First-principles data

crystal & case & method & remark & result \\
\hline
[Pt(NH$_3$)$_2$(H$_2$O)$_2$]2+ in water & square planar, singlet & B3LYP-D4/C-PCM with no outer waters & - & largest harmonic vibrational wave number ν̃ 3773 1/cm \\
surface-bound HfCl$_4$ on (210)-oriented HfSi (silicon termination, axial lengths b < c < a) & - & rev-vdW-DF2 & - & shortest adsorbate-to-substrate Hf–Si bond distance 2.66 Å; minimum Hf(ads)-Hf(surf) bond distance 3.29 Å; shortest adsorbate-to-substrate Cl–Hf bond distance 2.52 Å; longest Hf-Cl bond length in the adsorbate 2.54 Å \\
N_O in amorphous In-Zn oxide (In:Zn = 1:2) & - & DFT-HSE06 & a learned potential made the glass; not checked against measurements, and a related check on crystals missed & RMS deviation of the O vacancy filling reaction energy from its site average (source ½N$_2$, q = 0 unfilled and -1 filled, electron chemical potential at the CBM) 0.35 eV; RMS deviation of the O vacancy filling reaction energy from its site average (source ½N$_2$, q = +2 unfilled and -1 filled, electron chemical potential at the CBM) 1.05 eV \\
the gas-phase ligand exchange WF6 + SiH3N(CH3)2 → W(N(CH3)2)F5 + SiH3F & - & ωB97M-V on a saddle from the learned potential OrbMol-v2 & not checked against measurements; DFT didn't confirm this saddle & electronic energy of the singlet transition state relative to the separated reactants 14.6 kJ mol⁻¹ \\
interstitial O at the coincidence interface of tetragonal MoSi2(110) with β-Si3N4(0001) & one solute atom per 0.53 nm², matched at 3:1 surface cells, rotated by 29.9°, Si3N4 strained by 3.1% and 2.8% & DFT-PBEsol & the same calculation in r2SCAN missed its lab check; an idealized interface, with no sites tried inside the Si3N4; the fracture surfaces are metastable & Δ(2γ_int) per solute atom in the Rice-Wang model, solute on the MoSi$_2$ fracture surface (negative = embrittling) -0.79 eV \\
alpha-cristobalite SiO$_2$ (101) surface, single silanol coverage 4.9 /nm² & reaction O-Zr(NMe2)3* + H → O-Zr(NMe2)2* + HNMe2 (ligand's removal by a hydrogen atom; following O-H* + Zr(NMe2)4 → O-Zr(NMe2)3* + HNMe2; the grafted Zr is bonded to one O and one OH of the surface), 1.63 nm² cell & transition-state theory on HSE06-D3(BJ)//r2SCAN+rVV10 & not checked against measurements; a lower path may exist; an electron probably moves on adsorption; the surface has already gained unpaired spins & log10(k/s⁻¹) from the adsorbed state at 100 °C 10.2; log10(k/s⁻¹) from the adsorbed state at 200 °C 10.7; log10(k/s⁻¹) from the adsorbed state at 300 °C 11.1; log10(k/s⁻¹) from the adsorbed state at 400 °C 11.3 \\
the reaction CH3NH* → CH3* + NH* on Al-terminated RuAl(100) & - & r2SCAN+rVV10//rev-vdW-DF2 & the same calculation in rev-vdW-DF2 missed its lab check & E$_{TS}$ − E$_{IS}$, with the adsorbed reactant as initial state 2.41 eV \\
W(110) (clean surface) & HfI4 adsorbed on a full inhibitor layer of butylphosphonic acid (bound by BuPO3H2 → PC4H10O3* + ½ H2; 5.4 per nm²), less one molecule per cell,, 1.48 nm² cell & rev-vdW-DF2//r2SCAN+rVV10 & not checked against measurements; the reference layer relaxed to a lower form & energy change on adsorption of the intact molecule (negative if bound) -0.57 eV \\